Simulation summary

Q: What does LAK on r2SCAN geometries give for an In atom (with a share of the trapped electrons; neighbours O at 2.07 and 2.21 Å; nearest metal Ga at 2.78 Å; 3.59 Å from the defect) at interstitial H (charge -1; as a hydroxyl; nearest metals In at 2.6 Å, Ga at 2.6 Å, Ga at 3.1 Å, In at 3.3 Å and Ga at 3.4 Å) in InGaZnO4 in a low-density amorphous state at 5.53 g/cm³ (remark: such values missed their lab check, which had only other elements; a learned potential made the glass; metals trap two of the electrons, and in HSE06 such forms are almost never as stable as charge +1)?
A: The quadrupole coupling constant C_Q of ¹¹⁵In is -575 MHz and the asymmetry ηQ of the quadrupole coupling tensor is 0.82.